Crystal  Symmetry  Case  expt.  Theory  Work function [eV]
barium technetium oxide (Ba₄Tc₃O₁₂)  No. 166  (0001) surface  -  GGA-PBEsol  2.94
V-Rh compound V₄Rh  No. 12  (1 1 0) surface  -  r²SCAN  4.18
Mn-Co compound MnCo  No. 129  (0 0 1) surface  -  r²SCAN  3.53
Li-Fe-Co compound LiFeCo₂  No. 123  (0 0 1) surface, alternate slab termination  -  r²SCAN  2.97
zirconium nitride (Zr₆N₇)  No. 63  (0 0 1) surface  -  r²SCAN  3.62
iron niobium telluride (FeNbTe₂)  No. 53  (0 1 0) surface  -  r2SCAN+rVV10  4.52
FeSi-type GaPt(2 1 0) surface  -  -  -  r²SCAN  4.85
Fe-Ni-Pt compound Fe₂NiPt  No. 123  (1 0 1) surface  -  r²SCAN  4.57
silver tin fluoride (Ag₆SnF₁₂)  No. 148  (0001) surface  -  r²SCAN  6.43
Ba3Fe4Pd2As6  I4/mmm  (103) surface  -  r²SCAN  4.33
titanium arsenide (Ti₄As₃)  No. 220  (1 0 0) surface  -  r²SCAN  4.17
Cs₂SbBrCl₅(1 1 1) surface  No. 141  -  -  r²SCAN  5.39
Ni2Cu3  P-3m1  (01-12) surface  -  r²SCAN  4.78
Ruddlesden-Popper Mo₂Sr₃O₇(1 0 1) surface  No. 139  -  -  r²SCAN  1.63
Zr-Ti-Cr-Mn compound ZrTiCrMn₃  No. 186  (10-10) surface  -  r²SCAN  3.86
yttrium iron silicide (YFeSi₂)  No. 63  (0 6 1) surface  -  r²SCAN  3.95
hexagonal palladium silicide(30-32) surface  -  -  Pd2Si (P-62m): work function 5.1 eV  r²SCAN  4.73
Li-Mn-Ga compound LiMn₂Ga  No. 225  (2 2 1) surface  -  r²SCAN  3.62
Ti2CrCoAs2  P21/m  (111) surface  -  r2SCAN+rVV10  3.96
hafnium tantalum aluminum silicide (Hf₃Ta₂Al₂Si)  No. 63  (2 1 0) surface  -  r²SCAN  4.23
nickel palladium phosphide (NiPd₅P)  No. 123  (1 1 2) surface  -  r²SCAN  4.87
Co-Pd compound Co₄Pd  No. 15  (0 1 0) surface  -  r2SCAN+rVV10  4.82
gadolinium chromium nickel silicide (Gd₂CrNiSi₄)  No. 59  (0 1 0) surface  -  r²SCAN  4.02
Rh-Ir-Al compound Rh₇IrAl₈  No. 221  (2 1 1) surface  -  r²SCAN  4.64